{"compound": "Al5P2AsSb2", "space_group": "R3m", "system": "-3% biaxial strain in the (0001) plane, other dimensions held", "method": "PET-OMat-S (machine-learned potential)", "energy relative to the unstrained cell [meV/atom]": 21.30, "mean in-plane stress, positive in tension [GPa]": -4.877}
{"compound": "NiSrTeO6", "space_group": "P312, No. 149", "system": "+1.2% isotropic strain within the (0001) plane", "method": "r2SCAN", "energy relative to the unstrained cell [meV/atom]": 3.297, "mean in-plane stress, positive in tension [GPa]": 3.297}
{"compound": "Al2BAs3", "space_group": "P3m1", "system": "+2% biaxial strain in the (0001) plane", "method": "PBEsol+D3", "energy relative to the unstrained cell [meV/atom]": 7.921, "mean in-plane stress, positive in tension [GPa]": 3.219}
{"compound": "GaAlAu4Mg2Ca2", "space_group": "C222, No. 21", "system": "-3% isotropic strain within the (010) plane", "method": "r2SCAN", "energy relative to the unstrained cell [meV/atom]": 9.816, "mean in-plane stress, positive in tension [GPa]": -2.760}
{"compound": "AgAlS2 (silver aluminum disulfide)", "space_group": "R-3m, No. 166", "system": "-1% isotropic strain within the (0001) plane", "method": "PBEsol", "energy relative to the unstrained cell [meV/atom]": 1.892, "mean in-plane stress, positive in tension [GPa]": -1.467}
{"compound": "SrCu2O2 (strontium copper oxide)", "space_group": "I41/amd, No. 141", "system": "-2% strain applied along the [001] axis", "method": "r2SCAN", "energy relative to the unstrained cell [meV/atom]": 2.610, "uniaxial stress, positive in tension [GPa]": -2.867}
{"compound": "C (carbon)", "space_group": "Fd-3m, No. 227", "system": "shear strain of +4.5% between the [110] and [001] directions", "method": "LDA", "energy relative to the unstrained cell [meV/atom]": 20.65, "shear stress [GPa]": 26.37}
{"compound": "Cd3GeI8", "space_group": "R-3m, No. 166", "system": "+0.5% isotropic strain within the (0001) plane", "method": "r2SCAN+rVV10", "energy relative to the unstrained cell [meV/atom]": 0.293, "mean in-plane stress, positive in tension [GPa]": 0.258}